- dissociation of adsorbed SiH2Cl2 into SiH2Cl* and Cl* on Si-terminated WSi2(112) (tetragonal phase) bearing 4.0 N(CH3)2 per nm², periodic surface cell of 1.24 square nanometres: harmonic transition-state theory on rev-vdW-DF2 (remark: this method missed its lab check on clean surfaces' barriers; the barrier may be too high, as the path starts above the reactants' lowest state) log10 of the rate constant of the forward reaction in s⁻¹ at 200 °C 0.6, log10 of the rate constant of the forward reaction in s⁻¹ at 300 °C 2.5, log10 of the rate constant of the forward reaction in s⁻¹ at 400 °C 3.8, log10 of the reverse reaction rate per site in s⁻¹ at unit coverages and 300 °C -3.0, log₁₀ of the reaction probability per gas-surface collision at 300 °C, without blocking by the layer -11.0
- the reaction Ti(CH3CH(CH3)O)4* → Ti(CH3CH(CH3)O)3* + CH3CH(CH3)O* on Si-terminated C54-TiSi2(111) precovered with 13.2 H per nm², 1.82 nm² cell: RPBE//rev-vdW-DF2 (remark: the layer has a lower arrangement that the search missed; the saddle has no imaginary mode on a rigid slab; the surface itself rearranges; the search may have missed a lower arrangement of the layer; may include a further rebuilding of the surface; any barrier to entering the layer is left out) energy of the activated complex relative to the reactant in the gas phase 1.91 eV
- anatase TiO2 (I41/amd), Al on Ti's site next to Y on Ti's site, charge -2, atom: O with 1 Ti at 1.82 Å, 1 Al at 1.85 Å and 1 Y at 2.10 Å, 1.9 Å from the defect: r2SCAN meta-GGA ground-state Bader charge of O -1.31 e, defect-induced change in the Bader charge on oxygen -0.15 e
- CH3CH2C* → CH3CHC* + H* step on the (101) face of Al/Cu-terminated θ-CuAl2: rev-vdW-DF2 (remark: this method missed its lab check) forward activation barrier from the adsorbed reactant 0.98 eV
- wurtzite ZnS with Cd on 8.33% of the cation sites, stress-free, one quasi-random Zn44Cd4S48 cell, single domain: r2SCAN meta-GGA (remark: not checked against measurements) d33 2.3 pm/V, d31 -1.4 pm/V, d15 -4.2 pm/V, effective piezoelectric coefficient d33,f of a clamped film along c 1.35 pm/V
- ZrSiO4 (I41/amd), Mo on Si's site, with the pure elements as reservoirs: rev-vdW-DF2 with HSE06 band edges (remark: not checked against measurements) defect formation energy with EF halfway between the VBM and CBM 5.08 eV, equilibrium charge state for a mid-gap Fermi level 1 e
- HfZrO4 (Pc), Al_Zr-Al_Hf, polar orthorhombic phase, Hf and Zr in alternate (001) planes, charge -1, spin 1/2, about C1 symmetry, nucleus: O with 2 Hf at 2.00 to 2.19 Å and 1 Zr at 2.14 Å, 2.69 Å from the atom with the most spin: r2SCAN on HSE06 geometries (remark: this charge is never the stable one; in a test radical the isotropic part was over 25% off the all-electron value) Fermi contact hyperfine coupling a_iso of ¹⁷O -12.8 MHz, A_dip(¹⁷O) (A∥ = A_iso + 2A_dip) -10.8 MHz
- a (001) superlattice of perovskite SrTiO3 and SrZrO3, 3 and 1 cation planes in turn, stress-free: DFT (PBEsol) (remark: not checked against measurements) energy with respect to 0.75 SrTiO3 + 0.25 SrZrO3 in their perovskite phases 46.9 meV per formula unit
- bare Ge(100), with buckled dimers (p(2×2)), O atom (bonded to C) of intact adsorbed CO, coverage 0.78 per nm²: r2SCAN on r2SCAN+rVV10 geometries ground-state Bader charge of O -1.09 e
- glassy GeS2, one NH3 molecule, at one cell's bottleneck, in a ring of 9 Ge and 9 S atoms, centred 2.21 Å from the nearest atom of the undisturbed glass, closest contact N to Ge 2.17 Å, at the transition state: r2SCAN+rVV10 (remark: a learned potential made the glass; a lower path may be missing; the top is approximate, as no saddle converged) highest harmonic vibrational wavenumber of the guest in the rigid glass 3510 cm^-1, 2nd highest harmonic frequency from the guest-only partial Hessian 3470 cm^-1, 3rd highest guest harmonic frequency in the frozen-host approximation 3340 cm^-1, 4th highest harmonic vibrational wavenumber of the guest in the rigid glass 1600 cm^-1, 5th highest harmonic vibrational wavenumber of the guest in the rigid glass 1580 cm^-1, 6th highest harmonic vibrational wavenumber of the guest in the rigid glass 1240 cm^-1
- monoclinic HfO2 (P21/c), In on Hf's site next to La on Hf's site, charge -1, spin 1/2, about C1 symmetry, nucleus: O with 3 Hf at 2.05 to 2.13 Å, 2.74 Å from the atom with the most spin: PBEsol on HSE06 geometries (remark: this charge is never the stable one) Fermi contact hyperfine coupling a_iso of ¹⁷O -3.10 MHz, A_dip(¹⁷O) (A∥ = A_iso + 2A_dip) -4.93 MHz, ¹⁷O quadrupolar coupling constant CQ 0.54 MHz, spin-up minus spin-down electron count in the atom's Voronoi cell 0.030 electrons
- shorted capacitor of tetragonal (P42/nmc) HfO2 (100) between RuAl(110) electrodes, 8 cation planes thick, clamped to the polar phase's lattice, pseudocubic indices, fourfold axis in the plane along the polar phase's long axis, CsCl-type RuAl strained to fit the film, abrupt single-domain model: r2SCAN+rVV10 (remark: not checked against measurements; the film's middle turned polar) Pz(mid-film structure) − Pz(cubic fluorite) at zero field 1.2 μC/cm2, electric displacement field at the center of the film 1.7 μC/cm2, out-of-plane strain ε33 at the film's midplane (reference: bulk at the same in-plane lattice) -0.2 %